Calculated properties

Within PET-OMat-S (machine-learned potential), AlMoB₄ [P6/mmm, hexagonal] (remark: without LO-TO splitting) is found to have a maximum zone-center phonon frequency (no LO-TO splitting) of 940 cm-1.

Within DFT (r2SCAN), Hf₄AsGeN₂ [P6̄m2, hexagonal] is found to have a phonon contribution to the basal-plane electrical resistivity at 300 K of 21.74 μΩ cm, a c-axis electron-phonon resistivity at 300 K of 40.86 μΩ cm, an electron-phonon coupling strength λ of 0.489 and an electron mean free path at 300 K of 7.555 nm.

Ni₂LiP₂ [I4/mmm, tetragonal] (+4.5% (001) biaxial strain) was studied in DFT (PBEsol), where its minimum optical phonon frequency ω_min at the Γ point (imaginary modes negative) equals 116.4 cm-1.

Within DFT (r2SCAN), KNa2POS3 [Cm] is found to have a lattice parameter a of 7.748 angstrom, a b of 9.556 angstrom, a unit-cell edge length c of 5.748 angstrom, a mass density of 2.156 g cm⁻³, an average nearest-neighbor distance of 2.101 angstrom and a β angle of the conventional unit cell of 124.3 degrees.

Within WC, Nb₂TaZrGe₂ [P4mm, tetragonal] (remark: doubtful: it includes the strain energy of another functional's geometry) is found to have a ΔE_f of -0.51 eV per atom.

RbMg₄P₂Bi [R3̄m, rhombohedral] was studied in DFT (r2SCAN) (remark: without LO-TO splitting), where its maximum zone-center phonon frequency (no LO-TO splitting) equals 391 cm-1.

Within GFN1-xTB (tight binding), Si₄GeSn₃ [Cmm2, orthorhombic] (remark: doubtful: this method may have relaxed the cell to another structure than the given one) is found to have a Hill-averaged shear modulus G_H of 24.37 GPa and a modulus of elasticity (Hill average) of 65.29 GPa.

Bi2SbAsSe2Te4 [Pm] was studied in DFT-LDA, where its mean atomic volume equals 29.4 Å3/atom.

Within PBEsol on HSE06 bands+SOC, Ge2Si [I-4m2] (remark: doubtful) is found to have a directionally averaged electron mobility at 300 K of 960.3 cm² V⁻¹ s⁻¹ and an electron mobility (⊥ c, 300 K) of 1297 cm² V⁻¹ s⁻¹.

Within HSE06+BSE, thortveitite (Sc₂Si₂O₇) (ε_[001] = -0.5%, uniaxial) is found to have an E_B of the lowest-lying direct exciton of 1.147 eV, a lowest dipole-allowed exciton energy of 5.830 eV and a refractive index at λ = 589 nm from the Bethe–Salpeter equation of 1.871. As measured, unstrained Sc2Si2O7 (thortveitite, C2/m) has a refractive index of 1.793 (single crystal, at 589 nm, middle principal value).

InYSc₆O₁₂ [R3̄, rhombohedral] (in the Sc₆YGaO₁₂ lattice) was studied in hybrid DFT (HSE06), where its calculated energy gap equals 6.00 eV.

Within DFT (r2SCAN), Sn₆S₃TeSe₂ [Cm, monoclinic] is found to have a highest zone-center phonon frequency of the computed cell of 192.2 cm-1.

Within hybrid DFT (HSE06), In₂Rh [Fm3̄m, cubic] is found to have an avg. Fermi velocity v_F of 10.67 10⁵ m/s.

Al₄Co₅MnFe₂ [I4/mmm, tetragonal] was studied in MACE-MPA-0 (machine-learned potential), where its K_0 equals 165 GPa.

SnLi₂K₂Te₄ [Fmm2, orthorhombic] was studied in DFT (PBEsol), where its K_0 equals 18 GPa.

Cd₅SSeTe₃ [R3m, rhombohedral] was studied in hybrid DFT (HSE06), where its lattice parameter a equals 4.484 angstrom, its unit-cell edge length c equals 55.05 angstrom, its mass density equals 5.487 g cm⁻³ and its average nearest-neighbor distance equals 2.698 angstrom.

Within HISS, HfScC₂ [P6₃/mmc, hexagonal] is found to have a mean atomic volume of 12.5 Å3/atom.

Within BEEF-vdW, TiRu2RhAl2 [Cmmm] is found to have a ΔE_f of -0.86 eV per atom.

Within MACE-MPA-0 (machine-learned potential), PbSn₃La₄O₄ [I4mm, tetragonal] is found to have a mean atomic volume of 23.3 Å3/atom.

Within DFT-LDA, Li2ZnCl2Br2 [Cmmm] is found to have a conduction-band effective mass of 0.53 m₀.

Within HSE06+D3(BJ), NbSe₂H [R3m, rhombohedral] is found to have a calculated direct gap E_g,dir of 2.316 eV.

Cu₄Mo [R3̄m, rhombohedral] (in the MoPd₄ lattice) was studied in MACE-MPA-0 (machine-learned potential), where its minimum optical phonon frequency ω_min at the Γ point (imaginary modes negative) equals 47.23 cm-1.

Within HISS, In₂Pt₃Sr [P6/mmm, hexagonal] is found to have a mean atomic volume of 20.8 Å3/atom.

GaMo₂C [P6̄m2, hexagonal] was studied in PET-OMAD-S (machine-learned potential) (remark: without LO-TO splitting), where its maximum zone-center phonon frequency (no LO-TO splitting) equals 662 cm-1.